{"formula": "wurtzite GaN", "sg": "P6₃mc, #186", "case": "complex of cadmium on the gallium site and calcium on the gallium site, charge +1, spin 3/2, about C1 symmetry", "xc": "HSE06", "remark": "a state with opposed spins is lower; the ground state is unsure", "total calcium spin population [electrons]": 0.07, "total cadmium spin population [electrons]": 0.06, "total gallium spin population [electrons]": -0.08, "total nitrogen spin population [electrons]": 2.95}
{"formula": "monoclinic HfO₂", "sg": "P2₁/c, #14", "case": "complex of a vacancy on the oxygen sublattice and calcium on the hafnium site, charge -1, spin 1/2, on the O site with 3 Hf at a mean 2.08 Å, about C1 symmetry", "xc": "r²SCAN on HSE06 geometries", "total calcium spin population [electrons]": 0.12, "total hafnium spin population [electrons]": 0.57, "total oxygen spin population [electrons]": 0.30}